{"formula": "gas-phase ligand-exchange reaction TaI5 + GeH4 → TaHI4 + GeH3I", "xc": "r2SCAN-D4//ωB97X-D3(BJ)", "remark": "not checked against measurements", "ΔH_rxn at 298 K [kJ mol⁻¹]": 21.4}
{"formula": "clean GaP(110)", "case": "neutral S atom on P's site, 1.25 nm² cell", "xc": "rev-vdW-DF2//r2SCAN+rVV10", "remark": "r2SCAN+rVV10 missed its lab check; may include the trapping of the dopant's carrier", "ΔE_seg from layer 6 to the surface layer, negative when the atom prefers the surface layer [eV]": -0.87, "E_seg (layer 6 → layer 2), negative if favorable [eV]": -0.35, "total-energy difference E_3rd layer − E_6th layer [eV]": -0.28, "energy of the atom in the fourth layer relative to the sixth layer [eV]": -0.23}
{"formula": "a Ga vacancy near the interface of pseudomorphic Al0.5Ga0.5N on GaN(0001)", "case": "1.6 Å into the GaN from interface 2, the N face, (000-1), of GaN against Al0.5Ga0.5N, at a site bonded to 4 N, Fermi level at the VBM of GaN, against α-Ga", "xc": "HISS", "remark": "one site in one model; a hybrid's energy for a metal is a doubtful reference; not checked against measurements", "ΔHf (q = 0) [eV]": 8.02, "ΔHf (q = -1) [eV]": 9.75, "ΔHf (q = -2) [eV]": 11.95, "ΔHf (q = -3) [eV]": 14.65}
{"formula": "hexagonal NbSi2", "sg": "P6222, no. 180", "case": "Ga_i diffusion", "xc": "r2SCAN", "local magnetic moment on Ga in the transition state [μB]": 0, "V_rel (saddle point) [Å3]": 19.4, "shortest Ga-Si interatomic distance at the saddle point [angstrom]": 2.27, "shortest Ga-Nb interatomic distance at the saddle point [angstrom]": 2.53}
{"formula": "HfZrO4", "sg": "Pc, no. 7", "case": "Si–vacancy complex (Si_Hf–V_O), O position, neighbour shell 2 Hf + 1 Zr averaging 2.11 Å, spin moment 0 μB at q = 0, 1 μB at q = -1, metastable at q = -1", "xc": "HISS", "remark": "it has rearranged away from the named sites; the host also self-traps holes; such values missed their lab check", "full width at half maximum of the emission band at 0 K for hole capture at charge -1 [eV]": 0.53}
{"formula": "amorphous In-Ga-Zn oxide (In:Ga:Zn = 3:1:1)", "case": "O atom (bonded to 3 In and 1 Ga; 3.43 Å from the defect) at an O vacancy (charge +2; the missing O was bonded to 2 In and 1 Ga; nearest metals Ga at 1.7 Å, In at 2.1 Å, In at 2.3 Å, In at 3.2 Å and Ga at 3.3 Å)", "xc": "HSE06 on r2SCAN geometries", "remark": "such values missed their lab check; a learned potential made the glass", "¹⁷O quadrupolar coupling constant C_Q [MHz]": -2.96}
{"formula": "ZrSiO4", "sg": "I41/amd", "case": "vacancy of Zr next to interstitial H, charge -3", "xc": "r2SCAN", "remark": "such values missed their lab check", "initial-state shift in O 1s core-electron binding energy (ΔCEBE) from its perfect-crystal value, for a single atom 2.8 Å from the defect center [eV]": -2.03, "initial-state shift in Si 2p core-electron binding energy (ΔCEBE) from its perfect-crystal value, for a single atom 2.8 Å from the defect center [eV]": -1.24, "initial-state shift in Si 2p core-electron binding energy (ΔCEBE) from its perfect-crystal value, for a single atom 3.0 Å from the defect center [eV]": -0.37, "initial-state shift in O 1s core-electron binding energy (ΔCEBE) from its perfect-crystal value, for a single atom 3.1 Å from the defect center [eV]": -1.78, "initial-state shift in Si 2p core-electron binding energy (ΔCEBE) from its perfect-crystal value, for a single atom 3.3 Å from the defect center [eV]": -1.21, "initial-state shift in O 1s core-electron binding energy (ΔCEBE) from its perfect-crystal value, for a single atom 3.6 Å from the defect center [eV]": -0.62}
{"formula": "α-cristobalite SiO2(101) with 4.9 single silanols per nm²", "case": "reaction O-Si(SiCl3)Cl2* + H2O → O-SiCl2(OH)* + SiHCl3 (co-reactant's ligand exchange; following O-H* + Si2Cl6 → O-Si(SiCl3)Cl2* + HCl; the grafted Si is bonded to one O of the surface; SiCl3 = trichlorosilyl), 1.63 nm² cell", "xc": "HSE06-D3(BJ)//r2SCAN+rVV10", "remark": "r2SCAN+rVV10 missed its lab check on barriers; a higher saddle may lie on the way; other bonds change too", "activation energy from the adsorbed state [eV]": 1.87, "energy of the activated complex with the isolated reactants taken as zero [eV]": 1.18, "backward activation energy from the adsorbed product complex [eV]": 2.44}
{"formula": "surface-hydroxylated m-ZrO2(-111) (4.5 OH_br/nm²)", "case": "C atom (bonded to O and Co; one of 2 alike) of intact adsorbed CoCp(CO)2, adsorption density 0.75 nm⁻²", "xc": "r2SCAN ΔSCF on r2SCAN+rVV10 geometries", "remark": "not checked against measurements; less sure, as electrons probably drifted into a level that the hole pulls down", "core-level C 1s binding-energy shift (relative to C bonded to O and Co in gaseous CoCp(CO)2) [eV]": -0.39, "final-state (screening) part of the C 1s shift (relative to C bonded to O and Co in gaseous CoCp(CO)2) [eV]": -1.18}
{"formula": "monoclinic HfO2", "sg": "P21/c", "case": "Y on Hf's site next to interstitial H, net spin 0 μB at charge 0 and 1 μB at charge -1", "xc": "HSE06", "remark": "one charge is never the lowest (negative U); from an extrapolated curve; such barriers missed their lab check, and real ones can be far lower", "classical e⁻ capture barrier (CCD curve crossing, q_initial = 0) [eV]": 0.15, "Marcus activation energy for electron capture by the defect in charge state 0 [eV]": 0.17}
{"formula": "clean Pd(111)", "case": "Ge atom (in GeH; bonded to H, and to 3 Pd of the surface) of reacted GeH4 (split into GeH (on Pd) and 3 × H (on Pd)), adsorption density 0.95 nm⁻²", "xc": "PBEsol ΔSCF on r2SCAN+rVV10 geometries", "remark": "its lab check passed, but had no case like this; a 3p hole stands in for the 3d one; other products may be lower", "Ge 3d5/2 binding energy (referenced to the Fermi level, calibrated to one measured line) [eV]": 29.29}
{"formula": "3C-SiC (F-43m) with Mg on 3.12% of the Si sites (1.5×10²¹ cm⁻³)", "case": "periodic array of neutral dopants, at the undoped r2SCAN lattice, no spin-orbit coupling", "xc": "LAK on r2SCAN geometries", "remark": "not checked against measurements; its carriers are neither clearly free nor bound", "total magnetization per dopant atom [μB]": 2, "on-site magnetic moment of magnesium [μB]": 0.06, "magnetization on the sites adjacent to Mg [μB]": 0.70}